Simulation summary

PBEsol+DMFT predicts that the Fe-Co-Ga compound Fe3Co4Ga2 (space group P-3m1, trigonal) has a computed band gap of 0.00 eV.

r2SCAN meta-GGA gives ZrRuSi (space group Ima2) a DOS within ~0.4 eV of EF of 0.380 states/eV per atom and a total energy with respect to the P-62m structure of -5.30 meV atom⁻¹.

SevenNet-l3i5 (machine-learned potential) gives the titanium ruthenium nickel silicide Ti2RuNi2Si5 (space group P4/mmm, tetragonal) (remark: doubtful: it relaxed to a cell whose proportions differ from the given one's by over 8%) a cell volume per atom of 13.0 Å^3/atom.

HSE06 hybrid DFT gives Cd2SnSe3S (space group Cm, monoclinic) (+3.6% uniaxial strain along [001], other dimensions held) a computed lowest direct bandgap of 2.131 eV, an orientationally averaged effective hole mass (harmonic average) of 0.751 m₀, an E_strained − E_unstrained of 4.962 meV atom⁻¹ and a uniaxial stress (+ tensile, − compressive) of 1.734 GPa.

GGA-PBEsol predicts that Ti3Ir2NiPb2Si (space group Amm2) (on the lattice of Ti3Ir2NiGa2Si) has a DOS within ~0.2 eV of EF of 0.830 states/eV per atom.

HSE06 hybrid DFT predicts that Ni2SbAsO8 (space group Imm2, orthorhombic) has a cell volume per atom of 9.9 Å^3/atom.

MEAM (force field) gives L12 PtCo3 (-2.4% biaxial strain in the (110) plane, other dimensions held) an E_strained − E_unstrained of 24.64 meV atom⁻¹ and an average in-plane stress (σxx + σyy)/2 (tensile > 0) of -13.90 GPa.

DFT-LDA gives HgSbAs (space group P3m1, trigonal) (remark: doubtful: it includes the strain energy of another functional's geometry) a total energy with respect to the R3m structure of -60.84 meV atom⁻¹.

r2SCAN+D3(BJ)-ATM predicts that C10H10F4N2Zn (space group P21/c) has an orientationally averaged effective hole mass (harmonic average) of 3.558 m₀.

WC gives AgCd (space group Pm-3m) (+2.25% biaxial strain in the (001) plane) a DOS within ~0.2 eV of EF of 0.252 states/eV per atom, a mean Fermi velocity ⟨vF⟩ of 15.21 10⁵ m/s and an average in-plane stress (σxx + σyy)/2 (tensile > 0) of 0.063 GPa.

r2SCAN meta-GGA gives the potassium manganese bromide K2MnBr4 (space group I4/mmm, tetragonal) (remark: not the ground state) a bulk modulus of 20 GPa.

r2SCAN meta-GGA predicts that ScAgLi2 (space group Fm-3m) has a DOS within ~0.2 eV of EF of 1.262 states/eV per atom and a mean Fermi velocity ⟨vF⟩ of 2.720 10⁵ m/s.

GGA-PBEsol gives Zr2MoGe2Si4 (space group C2, monoclinic) (at 6 GPa) (remark: doubtful: two programs disagree under PBEsol) a n at 589 nm of 4.510.

GGA-PBEsol gives Li2BaGeS3Se (space group Cm) a cell volume per atom of 22.8 Å^3/atom.

MACE-MPA-0 (machine-learned potential) gives the Ag-Pd-Al compound Ag5PdAl (space group P1, triclinic) (at 8 GPa) a cell volume per atom of 15.9 Å^3/atom.

LAK gives PbFeC2O6 (space group R-3m, rhombohedral) a maximum local spin moment of 3.690 μB.